We ran r2SCAN+rVV10 on rock-salt HoAs(100) on rock-salt MgO(100), fit 2 and found that its minimum interfacial distance is 2.30 Å and its interface dipole potential step ΔV is 0.873 eV.

We ran r2SCAN+rVV10 on P6/mmm YSi2(10-10) on F-43m SiC(110) and found that its minimum interfacial distance is 1.84 Å and its interface dipole potential step ΔV is -0.468 eV.

When tetragonal Sn(110) on rhombohedral Ge4As2Te7(0001) is calculated with r2SCAN+rVV10, the minimum interfacial distance is 3.04 Å and the interface dipole potential step ΔV is 0.0961 eV.

We ran r2SCAN+rVV10 on fcc Rh(111) on trigonal SrSb2O6(11-20) and found that its minimum interfacial distance is 1.96 Å and its interface dipole potential step ΔV is -0.361 eV.

We ran r2SCAN+rVV10 on tetragonal Ti2N(110) on spinel ZnAl2S4(111) and found that its minimum interfacial distance is 2.38 Å and its interface dipole potential step ΔV is 0.000821 eV.

We ran r2SCAN+rVV10 on fcc Pd(110) on cubic LaAlO3(110) and found that its minimum interfacial distance is 1.99 Å and its interface dipole potential step ΔV is 0.431 eV.

When Imm2 Cu2SnTe3(101) on P-3m1 Ge2Sb2Te5(0001) is calculated with r2SCAN+rVV10, the minimum interfacial distance is 3.18 Å and the interface dipole potential step ΔV is -0.189 eV.

When P4/mcc TaTe4(110) on I4/mmm Ca2ZnN2(110) is calculated with r2SCAN+rVV10, the minimum interfacial distance is 2.25 Å and the interface dipole potential step ΔV is 0.691 eV.

We ran r2SCAN+rVV10 on Im-3 IrP3(100) on F-43m GaAs(100), fit 2 and found that its minimum interfacial distance is 2.30 Å and its interface dipole potential step ΔV is -0.142 eV.

When rhombohedral Bi(01-12) on cubic Sc2O3(110) is calculated with r2SCAN+rVV10, the minimum interfacial distance is 2.78 Å and the interface dipole potential step ΔV is 0.492 eV.

When cubic LaPb3(110) on cubic ZnSe(110) is calculated with r2SCAN+rVV10, the minimum interfacial distance is 2.79 Å and the interface dipole potential step ΔV is -1.35 eV.

When orthorhombic Cu2GeTe3(101) on hexagonal MoTe2(0001) is calculated with r2SCAN+rVV10, the minimum interfacial distance is 2.59 Å and the interface dipole potential step ΔV is 0.0460 eV.

We ran r2SCAN+rVV10 on P4/mmm MnPt(001) on Pm-3m SrTiO3(100) and found that its minimum interfacial distance is 1.98 Å.

We ran r2SCAN+rVV10 on fcc Cu(111) on tetragonal ScVO4(101) and found that its minimum interfacial distance is 2.09 Å and its interface dipole potential step ΔV is 1.11 eV.

When Chevrel-phase Mo3Te4(10-11) on orthorhombic ScAlN2(010) [wurtzite (10-10)] is calculated with r2SCAN+rVV10, the minimum interfacial distance is 2.08 Å and the interface dipole potential step ΔV is 1.89 eV.

When orthorhombic CaSO4(001) on cubic Si(111) is calculated with r2SCAN+rVV10, the minimum interfacial distance is 1.86 Å.

We ran r2SCAN+rVV10 on fcc Pt(111) on orthorhombic MgB7(011) and found that its minimum interfacial distance is 2.09 Å and its interface dipole potential step ΔV is 0.788 eV.

When Fm-3m Ni(111) on P3121 AlPO4(0001) is calculated with r2SCAN+rVV10, the minimum interfacial distance is 1.97 Å and the interface dipole potential step ΔV is -1.18 eV.

We ran r2SCAN+rVV10 on kagome CoSn(10-10) on trigonal CaZn2P2(10-11) and found that its minimum interfacial distance is 2.29 Å and its interface dipole potential step ΔV is 0.939 eV.

When P42/mnm MoO2(100) on F-43m CdTe(110) is calculated with r2SCAN+rVV10, the minimum interfacial distance is 3.17 Å and the interface dipole potential step ΔV is 0.785 eV.

When F-43m BeS(110) on P3221 SiO2(10-11), fit 2 is calculated with r2SCAN+rVV10, the minimum interfacial distance is 1.48 Å.

When orthorhombic CrB(010) on rock-salt NiO(100) is calculated with r2SCAN+rVV10, the minimum interfacial distance is 1.96 Å and the interface dipole potential step ΔV is 1.25 eV.

We ran r2SCAN+rVV10 on tetragonal TiAl(001) on cubic InSb(110), fit 2 and found that its minimum interfacial distance is 2.72 Å and its interface dipole potential step ΔV is 0.277 eV.

When Cmcm Nb2B3(010) on I41/amd HfSiO4(100) is calculated with r2SCAN+rVV10, the minimum interfacial distance is 2.33 Å and the interface dipole potential step ΔV is 0.505 eV.

We ran r2SCAN+rVV10 on Fm-3m Ag(111) on P2/c ScNbO4(010) and found that its minimum interfacial distance is 2.42 Å and its interface dipole potential step ΔV is 0.470 eV.

We ran r2SCAN+rVV10 on P63/mmc Be(10-10) on P-4m2 Si3Ge(112) [diamond structure (110)], fit 3 and found that its minimum interfacial distance is 2.18 Å and its interface dipole potential step ΔV is -0.407 eV.

When cubic Sc3InN(100) on monoclinic As2Se3(010), fit 2 is calculated with r2SCAN+rVV10, the minimum interfacial distance is 2.61 Å.

We ran r2SCAN+rVV10 on cubic SrMg(100) on TaN(11-20) [P-62m] and found that its minimum interfacial distance is 2.04 Å.

We ran r2SCAN+rVV10 on fcc Au(111) on tetragonal Bi2O2Te(101), fit 3 and found that its minimum interfacial distance is 2.77 Å and its interface dipole potential step ΔV is 1.67 eV.

We ran r2SCAN+rVV10 on fcc Pt(100) on MoSi2-type OsAl2(001) and found that its minimum interfacial distance is 2.39 Å and its interface dipole potential step ΔV is 2.04 eV.

When body-centered tetragonal In(101) on orthorhombic OsP2(010) is calculated with r2SCAN+rVV10, the minimum interfacial distance is 2.68 Å and the interface dipole potential step ΔV is -1.08 eV.

When cubic LaRh2(110) on cubic CeO2(110) is calculated with r2SCAN+rVV10, the minimum interfacial distance is 2.16 Å and the interface dipole potential step ΔV is 0.322 eV.